Simulation summary

According to vdW-DF, monoclinic In$_{3}$Cd$_{2}$ZnMn (space group #12) (remark: doubtful) has an electronic density of states near the Fermi level (within about 0.2 eV) of 0.423 states/eV per atom.
According to r2SCAN+rVV10, Sn2HgS3 (space group I4/mmm) has an elastic stiffness coefficient c$_{33}$ of 98.20 GPa, an elastic stiffness coefficient c$_{44}$ of 7.49 GPa, a Voigt-Reuss-Hill Poisson ratio ν$_{VRH}$ of 0.373, a polycrystalline P-wave velocity of 3.708 km s⁻¹, a speed of sound (shear waves, polycrystal) of 1.668 km s⁻¹ and a θ$_{D}$ from the mean sound velocity of 197.5 K.
At the r2SCAN level, Cs2In2Bi2S (space group I4/mmm) shows a formation enthalpy of -0.4 eV per atom.
According to r2SCAN, ScPd2Ga7 (space group I4/mmm) has a formation enthalpy of -0.5 eV per atom.
At the PET-OMat-S (machine-learned potential) level, tetragonal Al$_{3}$Ag$_{3}$Co$_{2}$ (space group #123) shows a G$_{H}$ of 36.36 GPa, a polycrystalline Young's modulus (Hill) of 98.58 GPa, a Voigt-Reuss-Hill Poisson ratio ν$_{VRH}$ of 0.356, a polycrystalline P-wave velocity of 4.676 km s⁻¹, a speed of sound (shear waves, polycrystal) of 2.213 km s⁻¹ and a θ$_{D}$ from the mean sound velocity of 303.3 K.
According to rev-vdW-DF2, trigonal NbZrSe$_{2}$Te$_{2}$ (space group #164) (remark: without LO-TO splitting) has a top zone-centre optical mode of 270 cm^-1.
At the evGW0@r2SCAN level, Ca2GeF8 (space group C2/m) shows a theoretical smallest valence-to-conduction band gap at the same k-point of 10.80 eV.
At the vdW-DF-C09 level, tetragonal SnV$_{2}$ (space group #139) shows a formation enthalpy of -0.1 eV per atom.
According to r2SCAN, hexagonal Sn$_{8}$Ru (space group #189) has a formation enthalpy of 0.1 eV per atom.
According to HSE06, triclinic Al$_{2}$Ga$_{3}$InAs$_{2}$Sb$_{4}$ (space group #1) (uniaxially strained by +1% along [010]) has a unit-cell parameter a of 7.419 Å, a cell length b of 7.494 Å, a unit cell dimension c of 7.413 Å, a mass per unit volume of 5.013 g/cm^3, a mean NN distance of 2.550 Å and a shortest Ga nearest-neighbour distance of 2.467 Å.
At the PBEsol+DMFT level, tetragonal NiSr$_{2}$O$_{3}$Br (space group #129) (cell parameters taken from Sr$_{2}$NiO$_{3}$Cl) shows a largest local d moment surviving at long times in the paramagnet of 0.885 μB, a largest equal-time local magnetic moment of any d shell of 1.439 μB and a m*/m$_{band}$ of 2.684.
At the PET-OMat-S (machine-learned potential) level, L21 SnCo$_{2}$Mn (uniaxially strained by +2% along [110]) shows an energy difference ΔE with respect to the unstrained lattice of 3.545 meV/atom and a tension-positive uniaxial stress of 4.231 GPa.
At the r2SCAN+rVV10 level, triclinic SbPbF$_{7}$ (space group #2) (P = 2 GPa) shows a distance from antimony to the furthest atom in its first coordination sphere of 1.900 Å and a volumetric change of -4.254 %.
At the LDA level, trigonal AgCu$_{4}$Ir (space group #156) (uniaxially strained by +3% along [11$\bar{2}$0]) shows a volume of 13 Å3/atom.
According to AM05, Ga4NAs2Sb (space group R3m) has an electronic density of states near the Fermi level (within about 0.2 eV) of 0.122 states/eV per atom.
According to r2SCAN+rVV10, rhombohedral HfMg$_{2}$PO$_{6}$ (space group #146) (remark: doubtful: the average over energy may be far from the value at the Fermi level itself, and can even change the other way) has an electronic density of states near the Fermi level (within about 0.2 eV) of 0.485 states/eV per atom.
At the evGW0@r2SCAN level, LiSnCl3 (space group P1) shows a theoretical smallest valence-to-conduction band gap at the same k-point of 5.700 eV.
At the HSE06+BSE level, orthorhombic Ga$_{2}$MgO$_{4}$ (space group #62) (shear strain of +3.38% between the [100] and [010] directions) shows a refractive index at λ = 589 nm from the Bethe–Salpeter equation of 2.020. Experiment gives unstrained Ga2MgO4 (spinel, Fd-3m) a refractive index of 1.88 (single crystal, at 600 nm, ellipsometry).
At the LMBJ level, tetragonal Zn$_{2}$SnCdTe$_{4}$ (space group #82) (+0.75% biaxial strain parallel to (001)) shows a theoretical smallest valence-to-conduction band gap at the same k-point of 1.836 eV.
According to LAK, triclinic V$_{9}$O$_{17}$ (space group #2) (+1.5% biaxial strain parallel to (001)) has a magnetic moment per atom of 0.4 μB per atom.
At the MS-PBEl level, AlB2-type CrB$_{2}$ shows a magnetic moment per atom of 0.7 μB per atom.
According to HSE06, K2BaSnI6 (space group R3) (at 1 GPa) has a unit-cell parameter a of 8.611 Å, a unit cell dimension c of 21.73 Å, a mass per unit volume of 3.912 g/cm^3, a mean NN distance of 3.233 Å, a shortest I nearest-neighbour distance of 3.154 Å and a distance from iodine to the furthest atom in its first coordination sphere of 3.563 Å.
At the r2SCAN+D3(BJ) level, trigonal TaW$_{3}$S$_{2}$Se$_{4}$Te$_{2}$ (space group #156) (P3m1-ordered, unlike-pair fraction 4%) shows an electronic density of states near the Fermi level (within about 0.4 eV) of 0.241 states/eV per atom and an energy difference ΔE with respect to the P3m1 arrangement having 0% dissimilar-atom pairs of -4.190 meV/atom.
According to LDA, monoclinic AlCoSc$_{2}$Ge (space group #12) has a theoretical band gap of 0.0 eV.
According to PBEsol, CrBiTe2 (space group R-3m) has an electronic density of states near the Fermi level (within about 0.4 eV) of 0.450 states/eV per atom and a largest local spin magnetic moment μ$_{spin}$ of 2.838 μB.
According to PBEsol, trigonal LuLaO$_{3}$ (space group #156) (+1.5% [11$\bar{2}$0] uniaxial strain, lateral dimensions fixed) has an energy difference ΔE with respect to the unstrained lattice of 1.949 meV/atom and a tension-positive uniaxial stress of 3.260 GPa.
According to rVV10, CClN (space group R3m) has an elastic stiffness coefficient c$_{13}$ of 1.60 GPa, an elastic stiffness coefficient c$_{33}$ of 78.58 GPa, an elastic stiffness coefficient c$_{44}$ of 2.24 GPa and a Voigt-Reuss-Hill Poisson ratio ν$_{VRH}$ of 0.297.
According to LDA, rhombohedral GaAgS$_{2}$ (space group #160) (cell parameters taken from AgAlS$_{2}$) has a directionally averaged hole effective mass (harmonic mean) of 0.554 m_e.
According to HSE06, monoclinic AgPt$_{3}$Hf$_{4}$ (space group #6) has an electronic density of states near the Fermi level (within about 0.2 eV) of 0.342 states/eV per atom.
According to MACE-MPA-0 (machine-learned potential), trigonal W$_{3}$CrC$_{2}$N$_{2}$ (space group #156) has an elastic stiffness coefficient c$_{44}$ of 155.5 GPa, a Voigt-Reuss-Hill Poisson ratio ν$_{VRH}$ of 0.310, a polycrystalline P-wave velocity of 6.794 km s⁻¹, a speed of sound (shear waves, polycrystal) of 3.564 km s⁻¹ and a θ$_{D}$ from the mean sound velocity of 555.0 K.
At the r2SCAN level, ZrTiGe2O8 (space group I-4) (remark: doubtful) shows a directionally averaged hole effective mass (harmonic mean) of 1.626 m_e.
At the r2SCAN level, monoclinic Cd$_{2}$LuYP$_{2}$O$_{2}$ (space group #10) shows a directionally averaged hole effective mass (harmonic mean) of 0.420 m_e and a median optical excitation energy of 4.828 eV.